First-principles data

Task: estimate the r²SCAN result for ordered AlSb$_{0.5}$P$_{0.5}$ (P$\bar{4}$m2).
Answer: static relative permittivity ε$_{r}$ screening a point charge 10.8

Task: estimate the r²SCAN result for the (001) surface of Y$_{2}$Ni$_{2}$Cu intermetallic (Immm) (no spin).
Answer: work function φ 2.74 eV

Q: What does r²SCAN give for the (131) surface of LaIn$_{4}$ intermetallic (Cmmm)?
A: The work function φ is 3.59 eV.

Q: What does r2SCAN+rVV10 give for 4H-Ag (P63/mmc)?
A: The enthalpy of formation is 0.00 eV per atom.

Q: What does rev-vdW-DF2 give for yttrium gallium selenide (YGaSe$_{3}$) (Cmc2$_{1}$)?
A: The enthalpy of formation is -1.21 eV per atom.

Task: estimate the r²SCAN result for the (111) surface of niobium chromium silicide (Nb$_{4}$CrSi$_{3}$) (I4/mcm).
Answer: work function φ 4.24 eV

Q: What does HSE06+D3 give for CuGeAsS (R3m)?
A: The calculated band-gap energy is 0.54 eV.

Q: What does G0W0 with spin-orbit coupling give for realgar (As$_{4}$S$_{4}$) (P2$_{1}$/c)?
A: The calculated band-gap energy is 2.95 eV.
Experimentally, it has an optical gap of 2.4 eV (realgar, photoconductivity).